Calculated properties

orthorhombic PtSnS4 [#74] by PBEsol => compression modulus 45 GPa
cubic InPtHfLi [#216] by r2SCAN => calculated direct gap Eg,dir 2.029 eV
orthorhombic GaAlSrS2Se2 [#40] by rev-vdW-DF2 (remark: doubtful: it includes the strain energy of another functional's geometry) => ΔEf -1.3 eV atom⁻¹
Ga3AlP3Sb [Amm2] by HSE06 => vL (polycrystal) 5.826 km/s, transverse wave speed cT in a polycrystalline solid 3.400 km/s, Debye temperature from elastic constants 398.3 K